- the gas-phase reaction Zr(OMe)3(OEt) → ZrH(OMe)3 + MeCHO: ωB97M-V (remark: not checked against measurements; the saddle lies below the separated products) HTS − H_reactants at 298 K, single step 197.8 kJ mol⁻¹, ΔG‡ (298 K, 1 bar), one step 202 kJ mol⁻¹, ΔG‡ (500 K, 1 bar), one step 203 kJ mol⁻¹, ΔG‡ (700 K, 1 bar), one step 202 kJ mol⁻¹, one-step activation entropy at 298 K and 1 bar -15 J/(mol K)
- gas-phase protolysis Ru(CH3)Cp(CO)2 + HI → RuCpI(CO)2 + CH4: PBE0-D3(BJ)//ωB97X-D3(BJ) (remark: the same calculation in ωB97M-V missed its lab check on activation energies) activation enthalpy at 298 K relative to the separated reactants on the singlet surface 55.8 kJ mol⁻¹
- the gas-phase reaction MoOCl4 + Si(OCH3)(OSiH3)3 → MoO(CH3O)Cl3 + SiCl(OSiH3)3, second reactant: a molecular model of a methoxy group; surface modeled: silica: PBE0-D3(BJ)//ωB97X-D3(BJ) (remark: not checked against measurements) activation enthalpy at 298 K relative to the separated reactants on the singlet surface 42.2 kJ mol⁻¹
- gas-phase reaction SiH3(OEt) → SiH2 + EtOH: r²SCAN-D4//PBE0-D3(BJ) (remark: not checked against measurements; the saddle lies below the separated products) HTS − H_reactants at 298 K, single step 299.6 kJ mol⁻¹
- gas-phase reaction Cu(OEt) → CuH + MeCHO: CCSD(T)//PBE0-D3(BJ) (remark: not checked against measurements) HTS − H_reactants at 298 K, single step 91.8 kJ mol⁻¹
- the gas-phase reaction Al(OtBu)3 → Al(OH)(OtBu)2 + Me2C=CH2: PBE0-D3(BJ) (remark: not checked against measurements) HTS − H_reactants at 298 K, single step 242.6 kJ mol⁻¹, one-step activation entropy at 298 K and 1 bar 18 J/(mol K)
- gas-phase reaction SiMe3(OEt) + NH3 → SiMe2(NH2)(OEt) + CH4: CCSD(T)//PBE0-D3(BJ) (remark: not checked against measurements; the barrier from the reactants' complex may be much higher) ΔH^‡ at 298 K for one step, referenced to isolated reactants 202.4 kJ mol⁻¹
- the gas-phase reaction HfCl3(NiPr2) → HfHCl3 + iPrN=CMe2: CCSD(T)//PBE0-D3(BJ) (remark: not checked against measurements; the saddle lies below the separated products) HTS − H_reactants at 298 K, single step 174.0 kJ mol⁻¹
- the gas-phase reaction Cu(hfac)(vtms) + H2 → CuH(vtms) + Hhfac, hfac: hexafluoroacetylacetonato, vtms: vinyltrimethylsilane: ωB97M(2)//ωB97M-V (remark: not checked against measurements; the saddle lies below the separated products; oxidative addition wasn't searched) ΔH^‡ at 298 K for one step, referenced to isolated reactants 125.2 kJ mol⁻¹
- gas-phase reaction CoCp(CO) + SiF(OH)(OSiH3)2 → CoH(OSiF(OSiH3)2)Cp(CO), second reactant: a molecular model of a silanol beside a fluoride; surface modeled: silica: PBE0-D3(BJ)//ωB97X-D3(BJ) (remark: not checked against measurements) activation enthalpy at 298 K relative to the separated reactants on the singlet surface 86.6 kJ mol⁻¹
- gas-phase oxidative addition of CH₃OH to PtCl₂(CO) to form PtH(CH₃O)Cl₂(CO): CCSD(T)//ωB97X-D3(BJ) (remark: the same calculation in ωB97M-V missed its lab check on activation energies; its basis overbinds saddles with such heavy atoms, so the barrier is probably too low) activation enthalpy at 298 K relative to the separated reactants on the singlet surface 61.1 kJ mol⁻¹
- gas-phase reaction Bi(OtBu)3 + H2O → Bi(OH)(OtBu)2 + tBuOH: ωB97M-V//PBE0-D3(BJ) (remark: not checked against measurements; the barrier from the reactants' complex may be much higher) ΔH^‡ at 298 K for one step, referenced to isolated reactants 19.3 kJ mol⁻¹, Gibbs free energy of activation at 298 K and 1 bar (one step, relative to separated reactants) 70 kJ mol⁻¹, Gibbs free energy of activation at 500 K and 1 bar (one step, relative to separated reactants) 104 kJ mol⁻¹, Gibbs free energy of activation at 700 K and 1 bar (one step, relative to separated reactants) 138 kJ mol⁻¹
- gas-phase reaction Mo(OiPr)6 → Mo(OH)(OiPr)5 + propene: PBE0-D3(BJ) (remark: not checked against measurements) HTS − H_reactants at 298 K, single step 225.8 kJ mol⁻¹, one-step activation entropy at 298 K and 1 bar 4 J/(mol K)
- abstraction ScBr₃(g) + SiH₃(g) → ScBr₂(g) + SiH₃Br(g): ωB97M-V//ωB97X-D3(BJ) (remark: this method missed its lab check on activation energies; the saddle lies below the separated products) doublet TS enthalpy relative to isolated reactants (T = 298 K) -36.7 kJ mol⁻¹
- gas-phase reaction MoHBr3 → MoBr2 + HBr: CCSD(T)//ωB97M-V (remark: not checked against measurements; the program warned about an electronic state; the products need a change of spin) HTS − H_reactants at 298 K, single step 270.0 kJ mol⁻¹
- gas-phase oxidative addition of NH₃ to MoCl₄ to form MoH(NH₂)Cl₄: PBE0-D3(BJ)//ωB97X-D3(BJ) (remark: the same calculation in ωB97M-V missed its lab check on activation energies) activation enthalpy at 298 K relative to the separated reactants on the singlet surface 159.6 kJ mol⁻¹